amorphous InGaZnO4 of low density (4.75 g/cm³), O atom (bonded to 1 In, 1 Ga and 2 Zn; 3.96 Å from the defect) at an O vacancy (charge 0; the missing O was bonded to 2 In, 1 Ga and 1 Zn; nearest metals Zn at 1.8 Å, Ga at 1.9 Å, In at 2.6 Å, In at 2.6 Å and Ga at 3.3 Å) by DFT (r2SCAN) (remark: such values missed their lab check; a learned potential made the glass) -> ¹⁷O quadrupolar coupling constant C_Q -2.71 MHz, asymmetry parameter of the nuclear quadrupole interaction 0.25